When BaWO2F4 (No. 13) is calculated with r2SCAN, the dNN(W–O) is 1.73 Å, the dNN(W–F) is 1.90 Å and the dNN(Ba–F) is 2.60 Å.